First-principles data

Formula, Space group, Theory, Lowest optical phonon at the zone centre (negative if imaginary) [cm⁻¹]
SrAuGa2Sn, Imm2, DFT (PBEsol), 39.74